Calculated properties

scheelite-type BaMoO4 (I41/a), carriers: electrons by PBEsol, with HSE06's band energies → magnitude of the Seebeck coefficient at an electron concentration of 10¹⁸ cm⁻³ in that model 660 uV/K, DOS effective mass m*d of electrons with HSE06 band energies 4.24 mₑ